{"compound": "GaNi2ZrHfSb", "space_group": "Fdd2", "method": "optB88-vdW", "remark": "doubtful: it includes the strain energy of another functional's geometry", "energy of mixing from Zr2Ni2GaSb and Hf2Ni2GaSb in the I-42d structure [meV/atom]": 0.015}